| Compound | Symmetry | System | Method | Remark | Result |
|---|---|---|---|---|---|
| the gas-phase dissociation NiMe⁺ → Ni⁺ + CH3 | - | - | ωB97M-V//ωB97X-D3(BJ) | not checked against measurements; the double hybrid and the other functionals disagree | dissociation energy at 0 K 2.04 eV |
| the Σ3 (771)/(113)[1-10] asymmetric tilt grain boundary in fcc Au | - | - | PBEsol+SOC + Landauer transport | the same calculation in r2SCAN missed its lab check | specific resistance 0.147 fΩ m²; mean electron reflection probability (incident from the (771) grain) 12.4 %; mean electron reflection probability (incident from the (113) grain) 10.5 %; Landauer conductance per area 0.7840 ×10¹⁵ S/m² |
| pristine copper (111) substrate | - | surface Cu atom (bonded to 9 Cu, and to C of the adsorbate; 0.1 Å above the adsorbate-free surface's top heavy atom) beside intact adsorbed hexafluoroacetylacetone (enol), coverage 1.14 per nm² | r2SCAN ΔSCF on r2SCAN+rVV10 geometries | its lab check passed, but had no case like this | core-level Cu 2p3/2 binding energy (from the Fermi level, calibrated to one measured line) 932.82 eV; core-level Cu 2p3/2 binding-energy shift (relative to the substrate's own line) 0.02 eV; initial-state part of the Cu 2p3/2 shift (relative to the substrate's own line) 0.22 eV; final-state (screening) part of the Cu 2p3/2 shift (relative to the substrate's own line) -0.20 eV |
| the gas-phase ion-pair formation e⁻ + CrMe → Cr⁺ + CH3⁻ + e⁻ | - | - | PBE0-D3(BJ)//ωB97X-D3(BJ) | not checked against measurements | thermochemical threshold energy at 0 K 9.00 eV |
| amorphous InGaZnO4 quenched at 3 K/ps | - | O atom (bonded to 2 Ga; to 2 Ga and 1 Zn without the defect; 1.49 Å from the defect) at interstitial H (charge +1; as a hydroxyl; nearest metals Ga at 2.5 Å, Ga at 2.6 Å, In at 2.6 Å, In at 2.7 Å and In at 2.7 Å) | HSE06 on r2SCAN geometries | such values missed their lab check; a learned potential made the glass; the sign means little, as η is near 1 | quadrupole coupling C_Q of ¹⁷O 3.61 MHz |
| monoclinic HfO2 | P21/c | Si on Hf's site, net spin 0 μB at charge 0 and 1 μB at charge -1, in a metastable form at charge 0 | HSE06 | the host also self-traps holes; such energies were too low in their lab check | vertical emission energy if radiative (hole capture at charge -1) 2.59 eV |
| the reaction O3* → O2* + O* on Ru(0001) precovered with 1.3 PhEt per nm² | - | 1.59 nm² cell, PhEt: ethylbenzene | optB88-vdW//rev-vdW-DF2 | the same calculation in rev-vdW-DF2 missed its lab check on clean surfaces' barriers; no saddle, as the path falls straight to the products; a reactant or product has no intact minimum | energy of the proposed path's top relative to the gas-phase reactant -3.63 eV |
| pristine iridium (111) substrate | - | C atom (bonded to O and 2 C) of intact adsorbed acetone, coverage 0.98 per nm² | PBEsol ΔSCF on r2SCAN+rVV10 geometries | not checked against measurements | core-level C 1s binding-energy shift (relative to C bonded to O and 2 C in gaseous acetone, after adding the adsorbate-free surface's work function) -2.09 eV |
| C2H2 adsorbed on fluorinated α-Al2O3(0001), with 15.3 bridging F per nm² | - | coverage 0.73 per nm², intact | rev-vdW-DF2//r2SCAN+rVV10 | not checked against measurements | adsorption energy (negative if bound) -0.13 eV |
| amorphous In-Ga-Zn-O (In:Ga:Zn = 5:1:3) | - | H atom (neighbours Zn at 1.65 Å (which has 3 O), In at 1.84 Å (4 O); nearest O at 2.59 and 2.67 Å) at interstitial H (charge -1; as H on metal; nearest metals Zn at 1.7 Å, In at 1.8 Å, Zn at 2.6 Å, Zn at 3.1 Å and Ga at 3.2 Å) | HSE06 on r2SCAN geometries | such values missed their lab check, which had only other elements; a learned potential made the glass; usually not the lowest form at this charge | quadrupole coupling C_Q of ²H 0.067 MHz; field-gradient asymmetry η 0.48 |
| decomposition of adsorbed Al(CH3)3Cl to adsorbed Al(CH3)2Cl and adsorbed CH3 on the Mo(111) surface | - | - | rev-vdW-DF2 | - | Al-C distance in the transition state (breaking bond) 2.85 Å; magnitude of the transition state's imaginary frequency (rigid slab) 84 cm-1; net Bader charge on the adsorbate in the transition state -0.80 e; zero-point correction to the forward barrier -0.01 eV |
| amorphous In-Ga-Zn oxide (In:Ga:Zn = 1:1:4) | - | In atom (with a share of the trapped electrons; neighbours O at 2.17, 2.20, 2.23, 2.27 and 2.57 Å; nearest metal Ga at 2.82 Å; 1.77 Å from the defect) at an O vacancy (charge 0; the missing O was bonded to 1 In, 1 Ga and 1 Zn; nearest metals Ga at 1.4 Å, In at 1.8 Å, Zn at 2.5 Å, In at 3.5 Å and In at 3.5 Å) | HSE06 ΔSCF on r2SCAN geometries | not checked against measurements; a learned potential made the glass | core-level In 3d binding-energy shift (relative to its element's mean in the defect-free film) -0.32 eV |
| pair of neutral Y and I atoms in vacuum | - | lowest electronic state found, relative to the separate atoms | scalar-relativistic r2SCAN | not checked against measurements | interaction energy (0.8 Å apart) 617.2 eV; interaction energy (0.9 Å apart) 392.3 eV; interaction energy (1 Å apart) 261.3 eV; interaction energy (1.1 Å apart) 179.2 eV; interaction energy (1.2 Å apart) 124.3 eV; interaction energy (1.3 Å apart) 86.64 eV |
| C at the coincidence interface of Al(111) with Al2-terminated α-Al2O3(0001) | - | most stable interstitial site, one solute atom per 0.83 nm², matched at 3:1 surface cells, rotated by 30°, Al2O3 strained by 2.8% and 2.8% | r2SCAN | not checked against measurements; an idealized interface, with no sites tried inside the Al2O3; the interface's composition is only metastable; a lower, rearranged form isn't counted | segregation energy from an interstitial site in bulk Al (negative if bound) -0.68 eV |
| gaseous SnFI3⁺ | - | doublet, cation of: fluorotriiodotin | ωB97X-D3(BJ) | - | Hirshfeld charge on the Sn atom 0.55 e; Hirshfeld charge on the F atom -0.23 e; least positive Hirshfeld charge on one I atom 0.17 e; most positive Hirshfeld charge on one I atom 0.26 e; Hirshfeld spin population on the Sn atom 0.01; Hirshfeld spin population on the F atom 0.00 |
| the reaction Ir(CH3C(O)CHC(CH2)O)(acac)2* → Ir(acac)2* + CH3C(O)CHC(CH2)O* on Si-terminated IrSi(011) (axes b < a < c) | - | acac: acetylacetonate | r2SCAN+rVV10//rev-vdW-DF2 | this method puts whole depositions too far uphill | reaction energy (each species adsorbed separately) -2.41 eV |
| the gas-phase dissociative electron attachment e⁻ + B(SiH3) → B + SiH3⁻ | - | - | ωB97M-V//ωB97X-D3(BJ) | not checked against measurements; a structure keeps a stray imaginary mode | thermochemical threshold energy at 0 K 1.13 eV |
| La2B3Br | P-6m2, no. 187 | r2SCAN structure | r2SCAN + Boltzmann transport with a constant mean free path | this method missed its lab check; the mean Hall coefficient's sign depends on the scattering that is assumed; the bands' parts of the mean Hall coefficient nearly cancel, so unequal scattering could change even its sign | ordinary weak-field Hall coefficient at 295 K (negative if electron-like) (field along a) -8.33 ×10⁻¹⁰ m³/C; ordinary weak-field Hall coefficient at 295 K (negative if electron-like) (field along c) 1.48 ×10⁻¹⁰ m³/C; ordinary weak-field Hall coefficient at 295 K (negative if electron-like) (averaged over directions) -5.06 ×10⁻¹⁰ m³/C |
| gaseous Se(vinyl) | - | name: vinylselenium | ωB97M-V//ωB97X-D3(BJ) | - | Se 4p share of the extra electron's orbital in the relaxed anion 80 %; C 2p share of the extra electron's orbital in the relaxed anion 19 %; root-mean-square radius of the extra electron's orbital in the relaxed anion 1.9 Å |
| pristine TiN(100) | - | reaction MoF6 → MoF5* + F* at a full inhibitor layer of acetic acid (bound by AcOH → C2H3O2* + ½ H2; 5.6 per nm²), 1.78 nm² cell | r2SCAN+rVV10 | not checked against measurements; other bonds change too; the inhibitors move aside, over an unknown barrier | reaction energy (from the separated reactants to the adsorbed products) -1.79 eV |
| gas-phase ligand exchange between AlF3 and Al(C2H5)3 to form Al(C2H5)F2 and Al(C2H5)2F | - | - | ωB97X-D3(BJ) | - | reaction entropy at 298 K and 1 bar 25.4 J/(mol K); zero-point contribution to the reaction enthalpy 1.8 kJ/mol |
| clean Si(001)-2×1, calculated in a cell of four dimers | - | neutral C atom on Si's site, 1.18 nm² cell | r2SCAN+rVV10 | - | mean length of the C atom's bonds to the host (in the top atomic layer) 1.85 Å; mean length of the C atom's bonds to the host (in the second atomic layer) 1.98 Å; mean length of the C atom's bonds to the host (in the third atomic layer (between the dimer rows)) 2.02 Å; mean length of the C atom's bonds to the host (in the third atomic layer (under a dimer row)) 1.96 Å; mean length of the C atom's bonds to the host (in the fourth atomic layer (between the dimer rows)) 2.03 Å; mean length of the C atom's bonds to the host (in the fourth atomic layer (under a dimer row)) 1.98 Å |
| first intermediate along the pathway for aqueous Ga–As cleavage by HF in GaAs modeled as the GaCl2(H2O)-AsH2 cluster | - | 3 further explicit waters, etchant at 1 mol/L, a path on which the metal first binds the new group; at this point: with the bond whole and a new group other than water on the metal | ωB97M-V/SMD//B3LYP-D4 | - | Ga-As Wiberg bond order (bond to the leaving group) 0.95; intrinsic atomic orbital charge on the central Ga 0.79 e; intrinsic atomic orbital charge on the leaving As -0.10 e; Ga-F Wiberg bond order (new bond) 0.46 |
| splitting of adsorbed MoO2 into adsorbed MoO and one O adatom on the Si-terminated (112) face of tetragonal MoSi2 precovered with oxygen at an areal density of 12.1 atoms/nm² | - | 1.24 nm² cell | harmonic transition-state theory on rev-vdW-DF2 | this method missed its lab check on clean surfaces' barriers; the surface itself rearranges; the layer rearranges into a higher form than its reference, and a lower one may exist; the layer has a lower arrangement that the search missed; may include a further rebuilding of the surface | log10 of the forward rate constant in s⁻¹ (200 °C) 0.7; log10 of the forward rate constant in s⁻¹ (300 °C) 2.8; log10 of the forward rate constant in s⁻¹ (400 °C) 4.3 |